Hf2TiSi2 (P4/mbm) by rev-vdW-DF2 => density of states within about 0.4 eV of the Fermi level 0.795 states/eV per atom